Simulation summary

formula, space group, system, method, remark, result
FePtPdNi, R3m, -, PET-OMat-S (machine-learned potential), -, lowest optical phonon at the zone centre (negative if imaginary) 58.41 cm⁻¹
Sn3Ge7Si2, C2, "neutral Ge monovacancy (VGe) (site 3 of 6), 36-atom cell", TM, -, density of states within about 0.4 eV of the Fermi level 0.192 states/eV per atom
Ca2MgZn4Ge3, P-4m2, "Ag substituting for Mg, 1 in 4", DFT-r2SCAN, -, lattice constant a 4.171 Å; lattice constant c 11.04 Å; mean distance from the doped site to its 8 nearest neighbours 2.772 Å; change in volume per atom -0.299 %
trigonal Na3InCl6, -, -, HSE12s, -, calculated band gap 5.53 eV
Cu2Al3, P-3m1, "Ca atom occupying a Cu lattice site (CaCu), 1 in 12", DFT-r2SCAN, doubtful, substitution energy 1.62 eV
FrLuSe2, -, "film, in (11-20) orientation,, about 8 Å thick (on the ordered crystal's own axes)", DFT-HSE06, -, electron affinity 1.88 eV
(1 0 1)-oriented VAu3 surface, P4/nmm, 9.1 Å film, DFT-PBEsol, -, work function 4.90 eV
ZnPS3, P-1, -, HSE06+D3, doubtful, hole mass (harmonic mean over directions) 1.040 m_e
TiHg2Cd, P4/mmm, -, DFT-r2SCAN, -, density of states within about 0.4 eV of the Fermi level 0.576 states/eV per atom; spin polarisation near the Fermi level -6.80 %; largest spin moment on one atom 1.380 μB
AgZn2InTe4, I-42m, "Pb atom occupying an In lattice site (PbIn), 1 in 4", DFT-HSE06, -, calculated gap between filled and empty levels 0.000 eV
MgSc2ZrO, P4/mmm, "neutral Sc monovacancy (VSc), 40-atom cell, from the pure elements", DFT-r2SCAN, -, defect formation energy 1.78 eV
MoAl5, P6_322, "Na atom occupying an Al lattice site (NaAl) (site 1 of 3), 1 in 40", DFT-HSE06, -, density of states within about 0.4 eV of the Fermi level 0.158 states/eV per atom
(1 1 0)-oriented Hf2NbCN2 surface, I4mm, 6.7 Å film, r2SCAN+D3(BJ)-ATM+SOC, -, calculated band gap 0.00 eV
(0 1 0)-oriented La2NiGaSi2 surface, Imm2, 6.3 Å film, DFT-PBEsol, -, density of states within about 0.2 eV of the Fermi level 0.941 states/eV per atom
(1 0 0)-oriented Ba5Sr4 surface, I4/mmm, 14.3 Å film, DFT-HSE06, doubtful: it includes the strain energy of another functional's geometry, surface energy 0.31 J/m2
MgLa2Ni3Sb4, P-4m2, -, DFT-HSE06, -, density of states within about 0.4 eV of the Fermi level 0.270 states/eV per atom
Pd3Au3Ag3In4Sn2, R3, -, PET-OMat-S (machine-learned potential), -, volume 20.9 Å³/atom
Zr3Fe2Au, -, "film, in (101) orientation,, about 9 Å thick (on the ordered crystal's own axes), with Mn for the outermost Fe", DFT-r2SCAN, doubtful, work function 3.67 eV
Pt5SnP, P4/mmm, "Ni atom occupying a Pt lattice site (NiPt) (11-fold site), 1 in 20", DFT-r2SCAN, -, lattice constant a 3.944 Å; lattice constant c 7.080 Å; mean distance from the doped site to its 2 nearest neighbours 2.327 Å; change in volume per atom -0.989 %
(1 1 0)-oriented Ti4IrRh surface, P4/mmm, 8.6 Å film, r2SCAN+SOC, -, density of states within about 0.2 eV of the Fermi level 0.932 states/eV per atom
(10-10)-oriented RuCoNi2 surface, R-3m, 5.9 Å film, SevenNet-l3i5 (machine-learned potential), -, surface energy 2.33 J/m2
tau-MnAl, -, "vanadium atom occupying an Al lattice site, 1 in 16", PET-OMat-S (machine-learned potential), -, substitution energy 0.39 eV
Ag3SbTe4, C2/m, "neutral Te monovacancy (VTe) (next to 5 Ag and 1 Sb), 24-atom cell", AM05, -, density of states within about 0.4 eV of the Fermi level 0.441 states/eV per atom
ordered Mg0.4Cd0.4Zn0.2S, Cm, "Ga atom occupying a Cd lattice site (GaCd) (site 1 of 2), 25% Ga", EV93, -, calculated widest gap near the Fermi level 2.348 eV; calculated gap between filled and empty levels 0.000 eV
(1 0 0)-oriented Zr2Rh2Ag surface, P4/mbm, 7.5 Å film, DFT-r2SCAN, -, mean distance to the nearest neighbour 2.708 Å; distance between the film's outermost nuclei 5.853 Å; shortest distance between two atoms 2.646 Å
ordered Sc2Si1.5Ge0.5O7, R-3m, -, r2SCAN0, doubtful: it includes the strain energy of another functional's geometry, energy of mixing from Sc2Si2O7 and Sc2Ge2O7 in the Fd-3m structure 1.494 meV/atom
ordered Mg0.5Hg0.5Se, Pmn2_1, "Sb atom occupying a Se lattice site (SbSe) (next to 1 Hg and 3 Mg), 1 in 16", r2SCAN+SOC, doubtful: it includes the strain energy of another functional's geometry, substitution energy 2.96 eV
BaSn2Te3, Pmc2_1, -, DFT-PBEsol, -, shear modulus (Hill average) 17.14 GPa; Young's modulus (Hill average) 43.56 GPa; Poisson's ratio (Hill average) 0.271; longitudinal speed of sound in a polycrystal 2.977 km/s; transverse speed of sound in a polycrystal 1.669 km/s
Ba2AgO6I, R-3, "Se substituting for I, 1 in 4", r2SCAN+D3(BJ), doubtful, net spin moment of the cell 0.259 μB; largest spin moment on one atom 0.078 μB
TaMo4S6Se4, Cm, -, HSE06+D3(BJ), -, density of states within about 0.4 eV of the Fermi level 0.174 states/eV per atom
Hf4NiSi, I422, "neutral Hf monovacancy (VHf), 24-atom cell, from the pure elements", PET-OMAD-S (machine-learned potential), -, defect formation energy 2.92 eV
(10-10)-oriented LuPtSn surface, P-62m, 6.4 Å film, DFT-r2SCAN, -, mean distance to the nearest neighbour 2.764 Å; distance between the film's outermost nuclei 4.838 Å; shortest distance between two atoms 2.676 Å